{"compound": "rhombohedral ZnSn(BO3)2", "space_group": "R-3", "system": "(10-14) surface plane", "method": "r²SCAN", "surface energy [J/m²]": 0.97}
{"compound": "CoSbSe", "space_group": "Pbca", "system": "(010) surface, no spin", "method": "r²SCAN", "surface energy [J/m²]": 0.85}
{"compound": "tetragonal thallium strontium telluride (Tl4SrTe3)", "space_group": "I4/mcm", "system": "(110) surface plane", "method": "r²SCAN", "remark": "perhaps lowered by a distortion", "surface energy [J/m²]": 0.23}
{"compound": "hexagonal V-Be-Zn compound V2Be3Zn", "space_group": "P63/mmc", "system": "(11-21) surface plane", "method": "GGA-PBEsol", "surface energy [J/m²]": 2.97}
{"compound": "monoclinic Pb2SnGeTe4", "space_group": "Cm", "system": "(010) surface plane", "method": "r²SCAN", "surface energy [J/m²]": 0.31}
{"compound": "orthorhombic TlPbZrTaO6", "space_group": "Aem2", "system": "(100) surface plane", "method": "r²SCAN", "remark": "perhaps lowered by a distortion", "surface energy [J/m²]": 0.84}
{"compound": "tetragonal Hf-Zr-Cu-Au compound Hf3Zr3Cu2Au", "space_group": "I4mm", "system": "(107) surface plane", "method": "r²SCAN", "surface energy [J/m²]": 1.88}
{"compound": "tetragonal LaYO2Te", "space_group": "I4mm", "system": "(110) surface plane", "method": "r²SCAN", "surface energy [J/m²]": 1.13}
{"compound": "YTaPt2Sn2", "space_group": "I-42d", "system": "(001) surface", "method": "r²SCAN", "surface energy [J/m²]": 1.80}
{"compound": "rhombohedral Sr-Mg-Cu-Zn compound Sr2Mg2Cu3Zn12", "space_group": "R-3m", "system": "(01-15) surface plane", "method": "r²SCAN", "surface energy [J/m²]": 0.97}
{"compound": "monoclinic aluminum tungsten oxide (AlWO4)", "space_group": "C2/m", "system": "(31-1) surface plane", "method": "r²SCAN", "surface energy [J/m²]": 1.48}
{"compound": "orthorhombic Nb-Zn-Ga compound NbZn2Ga", "space_group": "Cmcm", "system": "(041) surface plane", "method": "r²SCAN", "surface energy [J/m²]": 1.38}
{"compound": "monoclinic barium gallium tin oxide (BaGa2SnO6)", "space_group": "C2/m", "system": "(010) surface plane", "method": "r²SCAN", "surface energy [J/m²]": 0.84}
{"compound": "rhombohedral lithium aluminum silicide (LiAl6Si)", "space_group": "R-3m", "system": "(01-12) surface plane", "method": "r2SCAN+rVV10", "surface energy [J/m²]": 1.05}
{"compound": "Hf2Ta6MoSn3", "space_group": "Cccm", "system": "(001) surface", "method": "r²SCAN", "surface energy [J/m²]": 1.89}
{"compound": "tetragonal mercury zinc oxide (HgZnO2)", "space_group": "I-4m2", "system": "(112) surface plane", "method": "r2SCAN+rVV10", "surface energy [J/m²]": 0.71}
{"compound": "FeNi2", "space_group": "Cmmm", "system": "(311) surface", "method": "r²SCAN", "surface energy [J/m²]": 2.23}
{"compound": "orthorhombic Ca-Rh-Ir compound CaRhIr", "space_group": "Imma", "system": "(101) surface plane", "method": "r²SCAN", "surface energy [J/m²]": 1.73}
{"compound": "cubic gadolinium titanium oxide (Gd2Ti2O7)", "space_group": "Fd-3m", "system": "(331) surface plane", "method": "r²SCAN", "surface energy [J/m²]": 1.17}
{"compound": "NbSeBr3", "space_group": "P2/c", "system": "(10-1) surface", "method": "r2SCAN+rVV10", "surface energy [J/m²]": 0.25}
{"compound": "Ge3AsP3", "space_group": "Pnma", "system": "(210) surface", "method": "r²SCAN", "remark": "may be polar", "surface energy [J/m²]": 0.47}
{"compound": "tetragonal BeInAlSiAs4", "space_group": "I-4", "system": "(211) surface plane", "method": "r2SCAN+rVV10", "surface energy [J/m²]": 1.02}
{"compound": "monoclinic lanthanum aluminum oxide (La4Al2O9)", "space_group": "P21/c", "system": "(11-1) surface plane", "method": "r²SCAN", "surface energy [J/m²]": 1.10}
{"compound": "orthorhombic MgAl3SiP5", "space_group": "C222", "system": "(510) surface plane", "method": "r2SCAN+rVV10", "remark": "may be polar", "surface energy [J/m²]": 1.11}